* MgIr2Si (P4/mmm): r²SCAN iridium electric field gradient (V_zz) 8.48 ×10²¹ V/m², EFG asymmetry parameter η at the Ir site 0.00, absolute value of the nuclear quadrupole coupling constant of iridium 167 MHz, frequency of the uppermost Ir NQR line 83.7 MHz, silicon electric field gradient (V_zz) -1.48 ×10²¹ V/m²
* La₈CoRh₂Au (P2/m, No. 10): r²SCAN gold electric field gradient (V_zz) -24.2 ×10²¹ V/m², EFG asymmetry parameter η at the Au site 0.91, absolute value of the nuclear quadrupole coupling constant of gold 320 MHz, frequency of the uppermost Au NQR line 181 MHz
* LaZrIr₂Zn (I-4m2, No. 119): r²SCAN iridium electric field gradient (V_zz) -24.0 ×10²¹ V/m², EFG asymmetry parameter η at the Ir site 0.58, absolute value of the nuclear quadrupole coupling constant of iridium 474 MHz, frequency of the uppermost Ir NQR line 250 MHz
* Pb2FeIrO8 (Cmmm): r²SCAN iridium electric field gradient (V_zz) 20.4 ×10²¹ V/m², EFG asymmetry parameter η at the Ir site 0.35
* Rh₃PtZn₄ (R-3m, No. 166): r²SCAN platinum electric field gradient (V_zz) 1.75 ×10²¹ V/m², EFG asymmetry parameter η at the Pt site 0.00
* Sr₃Au₂Al₃ (Cmcm, No. 63): r²SCAN gold electric field gradient (V_zz) 18.8 ×10²¹ V/m², EFG asymmetry parameter η at the Au site 0.32, absolute value of the nuclear quadrupole coupling constant of gold 249 MHz, frequency of the uppermost Au NQR line 127 MHz
* Mg₂IrZn (Cmcm, No. 63): r²SCAN iridium electric field gradient (V_zz) -9.55 ×10²¹ V/m², EFG asymmetry parameter η at the Ir site 0.68
* Sc₃PtSi₃ (Pnma, No. 62): r²SCAN platinum electric field gradient (V_zz) 6.80 ×10²¹ V/m², EFG asymmetry parameter η at the Pt site 0.40
* MgIr₄Zn₈ (I4/mmm, No. 139): r²SCAN iridium electric field gradient (V_zz) -30.8 ×10²¹ V/m², EFG asymmetry parameter η at the Ir site 0.22
* Ba₂PtIn₆ (P-3m1, No. 164): r²SCAN platinum electric field gradient (V_zz) -1.25 ×10²¹ V/m², EFG asymmetry parameter η at the Pt site 0.00
* Y₃IrZn₃ (C2/m, No. 12): r²SCAN iridium electric field gradient (V_zz) -23.3 ×10²¹ V/m², EFG asymmetry parameter η at the Ir site 0.03, absolute value of the nuclear quadrupole coupling constant of iridium 460 MHz, frequency of the uppermost Ir NQR line 230 MHz
* AuSc4N3 (P63/mmc): r²SCAN gold electric field gradient (V_zz) -21.9 ×10²¹ V/m², EFG asymmetry parameter η at the Au site 0.00, absolute value of the nuclear quadrupole coupling constant of gold 289 MHz, frequency of the uppermost Au NQR line 145 MHz
* Y₃IrPdAl₂Sn₂ (Amm2, No. 38): r²SCAN iridium electric field gradient (V_zz) 27.4 ×10²¹ V/m², EFG asymmetry parameter η at the Ir site 0.36, absolute value of the nuclear quadrupole coupling constant of iridium 541 MHz, frequency of the uppermost Ir NQR line 276 MHz, palladium electric field gradient (V_zz) 0.98 ×10²¹ V/m², EFG asymmetry parameter η at the Pd site 0.83
* Fe₄Rh₅Pt (P4/mmm, No. 123): r²SCAN platinum electric field gradient (V_zz) -3.25 ×10²¹ V/m², EFG asymmetry parameter η at the Pt site 0.00
* YPdPtAu (Pmmm): r²SCAN platinum electric field gradient (V_zz) -14.4 ×10²¹ V/m², EFG asymmetry parameter η at the Pt site 0.26, gold electric field gradient (V_zz) -12.3 ×10²¹ V/m², EFG asymmetry parameter η at the Au site 0.96, absolute value of the nuclear quadrupole coupling constant of gold 163 MHz, frequency of the uppermost Au NQR line 93.0 MHz
* Pt2GaSi (Pmmn): r²SCAN platinum electric field gradient (V_zz) -25.3 ×10²¹ V/m², EFG asymmetry parameter η at the Pt site 0.09
* Ce3PdPt2InSn2 (Amm2): r²SCAN platinum electric field gradient (V_zz) 43.9 ×10²¹ V/m², EFG asymmetry parameter η at the Pt site 0.10
* Tl3Ca2HgF9 (P-3m1): r²SCAN mercury electric field gradient (V_zz) 3.28 ×10²¹ V/m², EFG asymmetry parameter η at the Hg site 0.00
* Y3PdPt (P-1): r²SCAN platinum electric field gradient (V_zz) 15.4 ×10²¹ V/m², EFG asymmetry parameter η at the Pt site 0.76
* Sc₂ZrAuN (P4/mmm, No. 123): r²SCAN gold electric field gradient (V_zz) 1.35 ×10²¹ V/m², EFG asymmetry parameter η at the Au site 0.00, absolute value of the nuclear quadrupole coupling constant of gold 17.9 MHz, frequency of the uppermost Au NQR line 8.94 MHz
* PdCu2Au (P4/mmm): r²SCAN gold electric field gradient (V_zz) 12.8 ×10²¹ V/m², EFG asymmetry parameter η at the Au site 0.00, absolute value of the nuclear quadrupole coupling constant of gold 169 MHz, frequency of the uppermost Au NQR line 84.5 MHz
* Y₂HfIr₂In₃ (Amm2, No. 38): r²SCAN hafnium electric field gradient (V_zz) 30.8 ×10²¹ V/m², EFG asymmetry parameter η at the Hf site 0.01, absolute value of the nuclear quadrupole coupling constant of hafnium 2507 MHz, frequency of the uppermost Hf NQR line 537 MHz
* HfZrPt (Fmmm, No. 69): r²SCAN hafnium electric field gradient (V_zz) -11.0 ×10²¹ V/m², absolute value of the nuclear quadrupole coupling constant of hafnium 899 MHz, frequency of the uppermost Hf NQR line 174 MHz
* Ta₃Mo₂Ir (Cmmm, No. 65): r²SCAN iridium electric field gradient (V_zz) 26.7 ×10²¹ V/m², EFG asymmetry parameter η at the Ir site 0.09